First-principles data

r2SCAN+rVV10 predicts that the reaction C3H7* → H* + C3H6(g) (β-hydride elimination; the group's β H atom goes to the Si atom that bore the alkyl) at the two atoms of one dimer (Si-C3H7 and Si-H) on (001)-oriented Si with an otherwise H-saturated 2×1 surface reconstruction (2.36 nm² supercell) has a length of the newly formed H–Si bond in the product of 1.49 Å.